Simulation summary

Ba2Cu3AuSb4 (P-4m2, #115); DFT-r2SCAN; Ba 5d projected DOS at the Fermi level (states/eV per Ba atom): 0.20; Cu 3d projected DOS at the Fermi level (states/eV per Cu atom): 0.15; Au 5d projected DOS at the Fermi level (states/eV per Au atom): 0.15; Sb 5s projected DOS at the Fermi level (states/eV per Sb atom): 0.031; Sb 5p projected DOS at the Fermi level (states/eV per Sb atom): 0.51
Zr10Ge7 (P-31m, #162); DFT-r2SCAN; Zr 4d projected DOS at the Fermi level (states/eV per Zr atom): 0.67; Ge 4s projected DOS at the Fermi level (states/eV per Ge atom): 0.004; Ge 4p projected DOS at the Fermi level (states/eV per Ge atom): 0.092
Ni2Rh9Ir (P4/mmm); DFT-r2SCAN; Ni 3d projected DOS at the Fermi level (states/eV per Ni atom): 0.80; Rh 4d projected DOS at the Fermi level (states/eV per Rh atom): 0.97; Ir 5d projected DOS at the Fermi level (states/eV per Ir atom): 1.05
Y6Pd13Al4 (Im-3m, #229); DFT-r2SCAN; Y 4d projected DOS at the Fermi level (states/eV per Y atom): 0.51; Pd 4d projected DOS at the Fermi level (states/eV per Pd atom): 0.12; Al 3p projected DOS at the Fermi level (states/eV per Al atom): 0.47
NbAl12 (Im-3); DFT-r2SCAN; Nb 4d projected DOS at the Fermi level (states/eV per Nb atom): 1.83; Al 3p projected DOS at the Fermi level (states/eV per Al atom): 0.34
Nb2Si (Pnma, #62); DFT-r2SCAN; Nb 4d projected DOS at the Fermi level (states/eV per Nb atom): 0.47; Si 3p projected DOS at the Fermi level (states/eV per Si atom): 0.062
Ni8ZnSi2 (C2/m, #12); DFT-r2SCAN; Ni 3d projected DOS at the Fermi level (states/eV per Ni atom): 0.66; Zn 3d projected DOS at the Fermi level (states/eV per Zn atom): 0.015; Si 3p projected DOS at the Fermi level (states/eV per Si atom): 0.22
Pd8In2P (P4/mmm, #123); DFT-r2SCAN; Pd 4d projected DOS at the Fermi level (states/eV per Pd atom): 0.17; In 5s projected DOS at the Fermi level (states/eV per In atom): 0.12; In 5p projected DOS at the Fermi level (states/eV per In atom): 0.15; P 3p projected DOS at the Fermi level (states/eV per P atom): 0.25
ScTiRh (P4/nmm, #129); DFT-r2SCAN; Sc 3d projected DOS at the Fermi level (states/eV per Sc atom): 0.40; Ti 3d projected DOS at the Fermi level (states/eV per Ti atom): 0.69; Rh 4d projected DOS at the Fermi level (states/eV per Rh atom): 0.23
Sc2RuPtGa4 (Amm2, #38); DFT-r2SCAN; Sc 3d projected DOS at the Fermi level (states/eV per Sc atom): 0.87; Ru 4d projected DOS at the Fermi level (states/eV per Ru atom): 1.08; Pt 5d projected DOS at the Fermi level (states/eV per Pt atom): 0.23; Ga 4s projected DOS at the Fermi level (states/eV per Ga atom): 0.038; Ga 4p projected DOS at the Fermi level (states/eV per Ga atom): 0.37
Er6Ni2Sn (Immm, #71); DFT-r2SCAN; Er 5d projected DOS at the Fermi level (states/eV per Er atom): 0.82; Ni 3d projected DOS at the Fermi level (states/eV per Ni atom): 0.34; Sn 5s projected DOS at the Fermi level (states/eV per Sn atom): 0.032; Sn 5p projected DOS at the Fermi level (states/eV per Sn atom): 0.22
Zr2Ni9Sn (P4/mmm, #123); DFT-r2SCAN; Zr 4d projected DOS at the Fermi level (states/eV per Zr atom): 0.098; Ni 3d projected DOS at the Fermi level (states/eV per Ni atom): 0.12; Sn 5s projected DOS at the Fermi level (states/eV per Sn atom): 0.015; Sn 5p projected DOS at the Fermi level (states/eV per Sn atom): 0.27